Computed values

When CH3OH adsorbed on CH2CHCH2-precovered Ir(111) with 2.9 CH2CHCH2 per nm² (surface cell area 1.03 nm²) is calculated with rev-vdW-DF2 (remark: this method missed its lab check on clean surfaces), the adsorption energy E_ads (negative = bound) is -0.51 eV. We ran rev-vdW-DF2//r²SCAN+rVV10 on phenol adsorbed on Si(111), with one H on each top Si atom (adsorbed as the whole molecule, 0.87 per square nanometre) (remark: not checked against measurements) and found that its adsorption energy (negative if bound) is -0.38 eV. We ran rev-vdW-DF2 on H2 adsorbed on Si-terminated TaSi2(10-12) precovered with 9.2 Cl per nm² (1.53 nm² cell) (remark: this method missed its lab check on clean surfaces; the surface itself rearranges; the layer rearranges into a lower form than its reference; may include a further rebuilding of the surface; the layer is metastable) and found that its adsorption energy E_ads (negative = bound) is -0.06 eV and its change in adsorption energy relative to the clean surface (positive = weaker binding) is 0.00 eV. When SiH2Cl2 adsorption on GaN(10-10) bearing Ga–NH2 and N–H terminations, one per top atom (adsorbed as the whole molecule, 1.01 per square nanometre) is calculated with r²SCAN+rVV10 (remark: not checked against measurements), the adsorption energy (negative if bound) is -1.24 eV. We ran r²SCAN+rVV10//rev-vdW-DF2 on MoO2Br2 adsorbed on CO-precovered Mo(110) with 10.7 CO per nm² (surface cell area 1.12 nm²) (remark: the same calculation in rev-vdW-DF2 missed its lab check on clean surfaces; it may split as it lands) and found that its adsorption energy E_ads (negative = bound) is -2.26 eV and its change in adsorption energy relative to the clean surface (positive = weaker binding) is 3.78 eV. When SiMe3Cl adsorbed on bare tetragonal W2N(001), of the β-Mo2N type (adsorbed as the whole molecule, 0.68 per square nanometre) is calculated with rev-vdW-DF2 (remark: the same calculation in r2SCAN+rVV10 missed its lab check; the surface is metastable, as it has a lower form; at best metastable, as a reacted form is lower in r2SCAN+rVV10), the adsorption energy (negative if bound) is -0.85 eV. We ran rev-vdW-DF2 on Si2Cl6* on Si-terminated C54-TiSi2(111) precovered by I* at 5.1 nm⁻² (surface cell area 1.36 nm²) (remark: this method missed its lab check on clean surfaces) and found that its adsorption energy E_ads (negative = bound) is -0.49 eV and its change in adsorption energy relative to the clean surface (positive = weaker binding) is 0.00 eV. We ran r²SCAN+rVV10 on OH adsorbed on fluorinated bixbyite In2O3(111), with 10.1 F per nm² (coverage 0.56 per nm², intact) (remark: not checked against measurements; one of several forms of this termination; a bond of the surface opens) and found that its adsorption energy (negative if bound) is -1.22 eV.